trigonal Se (space group P3221)
functional: PBEsol
remark: of the electrons alone, at long wavelengths
refractive index n: 4.84
birefringence: 1.01
experimental value: refractive index 3 (trigonal, middle principal value), size of the birefringence 1.04 (trigonal)

chalcopyrite ZnSiP₂, crystal structure from r2SCAN with D4 dispersion
functional: r²SCAN
remark: of the electrons alone, at long wavelengths
refractive index n: 3.08
birefringence: 0.0153
experimental value: refractive index 3.31 (at 600 nm, in the basal plane, 300 K), size of the birefringence 0.0065 (at 2066 nm, 77 K)